r²SCAN+U gives rhombohedral barium manganese palladium oxide Ba<sub>2</sub>MnPdO<sub>6</sub> (No. 166) a calculated band gap of 0.61 eV. r²SCAN gives tetragonal Fe-Hf-Al compound Fe<sub>2</sub>HfAl (No. 123) a largest spin moment within a sphere of 2.12 μB and a best other order less best altermagnet of -70 meV per magnetic atom. r²SCAN gives orthorhombic Sr-Pd-Zn compound Sr<sub>3</sub>Pd<sub>4</sub>Zn<sub>4</sub> (No. 71) a calculated band gap of 0.00 eV. r²SCAN gives hexagonal Nb-Fe-Co compound Nb<sub>2</sub>FeCo<sub>3</sub> (No. 194) an electrons per atom (filled shells, Nb 4d) of 4.4, a band centre from the Fermi level (filled shells, Nb 4d) of -2.45 eV, an electrons per atom (filled shells, Fe 3d) of 6.7, a band centre from the Fermi level (filled shells, Fe 3d) of -3.15 eV, an electrons per atom (filled shells, Co 3d) of 7.8 and a band centre from the Fermi level (filled shells, Co 3d) of -2.59 eV. r²SCAN gives AuInO2 (R-3m) a shear modulus of 35.9 GPa, a Young's modulus of 99.1 GPa, a Poisson ratio of 0.38, a density of 9.67 g/cm³, a hydrostatic bulk modulus of 132 GPa and a universal anisotropy index of 3.1. r²SCAN predicts that Rh2In3 (P-3m1) has a mean Bader basin volume (Rh) of 19.7 Å³ and a mean Bader basin volume (In) of 18.8 Å³. r²SCAN gives tetragonal Sc-Pd-Cu compound Sc<sub>3</sub>Pd<sub>2</sub>Cu (No. 123) a bulk modulus of 112 GPa. r²SCAN gives tetragonal Hf-Pd-In compound HfPd<sub>12</sub>In<sub>3</sub> (No. 123) an electrons per atom (filled shells, Hf 5d) of 2.7, a band centre from the Fermi level (filled shells, Hf 5d) of -3.05 eV, an electrons per atom (filled shells, Pd 4d) of 9.3, a band centre from the Fermi level (filled shells, Pd 4d) of -2.58 eV, an electrons per atom (filled shells, In 5s) of 1.1 and a band centre from the Fermi level (filled shells, In 5s) of -5.79 eV. r²SCAN predicts that tetragonal W-Ni-Ir compound WNiIr<sub>2</sub> (No. 139) (remark: metallic, and in good metals electrons carry most of the heat) has a bulk over shear modulus of 2.12, a longitudinal sound speed of 5.36 km/s, a transverse sound speed of 2.89 km/s, a mean sound speed of 3.22 km/s, a Debye temperature of 401 K and a minimum lattice thermal conductivity of 1.1 W/(m K). r²SCAN+rVV10 gives monoclinic sodium lead neptunium selenide Na<sub>2</sub>Pb<sub>3</sub>NpSe<sub>6</sub> (No. 12) a hole mass (at 2° from c) of 0.51 m_e, a hole mass (at 2° from the normal to the bc plane) of 1.4 m_e and a hole mass (along b) of 1.8 m_e. r²SCAN gives orthorhombic Ti-W-Cr compound TiW<sub>5</sub>Cr<sub>6</sub> (No. 71) a volume of 13.7 Å³ per atom. HSE predicts that rhombohedral C<sub>8</sub>H<sub>24</sub>F<sub>6</sub>N<sub>2</sub>Tc (No. 148) has a calculated band gap of 4.55 eV. HSE predicts that orthorhombic francium copper uranium selenide FrCuUSe<sub>3</sub> (No. 63) has a calculated band gap of 2.11 eV. r²SCAN shifted to the HSE06 gap predicts that orthorhombic Ba<sub>2</sub>Pt(OH)<sub>8</sub> (No. 61) has an onset of direct absorption at 1 per μm of 5.02 eV, a calculated onset above band gap of 0.62 eV, an onset of direct absorption at 10 per μm of 6.13 eV, a direct absorption at 589 nm of 0.00 per μm and an efficiency of an ideal solar cell 0.5 μm thick by direct absorption of 0.0 %. r²SCAN predicts that orthorhombic K<sub>5</sub>SbO<sub>4</sub>F<sub>2</sub> (No. 38) has an electron density of states mass of 0.62 m_e, an effective density of conduction states at 300 K of 1.2e+19 per cm³, a distance to the next conduction band of 2.30 eV, a hole mass of 10 m_e, a hole density of states mass of 22 m_e and an effective density of valence states at 300 K of 2.6e+21 per cm³. r²SCAN gives monoclinic CdTcO<sub>4</sub>Cl (No. 12) a distance to the next valence band of 0.10 eV.